DFT results

We ran DFT (PBEsol) on LuTi2TaO8 (space group I-4m2) (remark: doubtful) and found that its hole effective mass (harmonic mean over directions) is 1.801 mₑ.

When HgSb2Se2Cl2 (space group C2/m) ((001)-plane biaxial strain: +0.8%) is calculated with optB88-vdW, the computed energy band gap is 0.30 eV.

When Mg3Be3Se4Te2 (space group P3m1) is calculated with PET-MAD-S 1.6 (machine-learned potential), the elastic stiffness c44 is 19.97 GPa, the Voigt-Reuss-Hill Poisson ratio ν_VRH is 0.289, the polycrystalline longitudinal sound velocity is 4.571 km s⁻¹, the polycrystalline transverse sound velocity is 2.490 km s⁻¹ and the θD from the mean sound velocity is 288.0 K.

When Al2SeSCl2 (space group P-1) is calculated with revTPSS (remark: doubtful), the electron effective mass is 0.48 mₑ.

We ran HSE06 hybrid DFT on LaTiTaO6 (space group P-31c) ((0001)-plane biaxial strain: -0.5%) and found that its computed energy band gap is 5.24 eV.

We ran r2SCAN meta-GGA on Cs4KF5 (space group I4) and found that its atomic volume is 25.5 Å³/atom.

We ran optPBE-vdW on K6Hg3O (space group C2/m) (1 GPa) and found that its mean density of states in a window of roughly ±0.2 eV centred on EF is 0.587 states/eV per atom.

When AsNO (space group P32) (on the lattice of PNO) is calculated with RS-DDH, the computed energy band gap is 4.95 eV.